antipolar o-Hf<sub>0.5</sub>Zr<sub>0.5</sub>O<sub>2</sub> (100) film (Pbca, freestanding, 6 cation layers thick), 1 HCl adsorbed on each side of the slab per 27 Å² cell, Hf and Zr on alternating planes, indexed to a 10.0 × 5.2 × 5.1 Å bulk cell by r²SCAN+rVV10 (remark: not checked against measurements; the bare film is only metastable; sensitive to the arrangement of H) → ΔIP vs. bare film (bulk VBM reference, mean of both surfaces) 0.53 eV
free-standing ZrO<sub>2</sub> slab (parent phase: polar orthorhombic Pca21, orientation: (101), cation layers: 8), P along [001], double-sided H<sub>2</sub>O adsorption (3 per face) with 1 H⁺ removed at P+ and re-adsorbed at P−, all per 37 Å² cell by r²SCAN+rVV10 (remark: not checked against measurements; the bare film is only metastable; sensitive to the arrangement of H) → ΔIP vs. bare film (bulk VBM reference, mean of both surfaces) -1.20 eV